Simulation summary

According to PBE, a sheet of HfSe2 has a mean 2D Young's modulus of 66.39 N/m. At the PBEsol level, a nanosheet of MgCl2 shows a mean 2D Young's modulus of 37.83 N/m. At the PET-MAD-S 1.6 (machine-learned potential) level, a nanosheet of ordered In0.5Ga0.5Se shows a mean 2D Young's modulus of 59.67 N/m. At the r2SCAN level, a nanosheet of In3AlGa2S3Se3 shows a mean 2D Young's modulus of 66.60 N/m. At the PBE+D4 level, a sheet of AlBP2 shows a mean 2D Young's modulus of 84.99 N/m. According to PBE, a nanosheet of AlBN2 has a mean 2D Young's modulus of 149.0 N/m. At the PET-OMat-S (machine-learned potential) level, a nanosheet of Al3BN4 shows a mean 2D Young's modulus of 130.8 N/m. At the r2SCAN level, a nanosheet of ordered MgBr1.5Cl0.5 shows a mean 2D Young's modulus of 25.42 N/m and a ΔE_mix vs. isostructural 2D MgCl2 and 2D MgBr2 of 13.56 meV/atom. According to Stillinger-Weber (force field), a nanosheet of W3Te5Se has a mean 2D Young's modulus of 89.35 N/m. At the PET-MAD-S 1.6 (machine-learned potential) level, a nanosheet of MgBr2 shows a mean 2D Young's modulus of 34.22 N/m. At the r2SCAN level, a sheet of CdPb2Br6 shows a mean 2D Young's modulus of 17.91 N/m. According to PBE, a sheet of BP has a mean 2D Young's modulus of 136.6 N/m.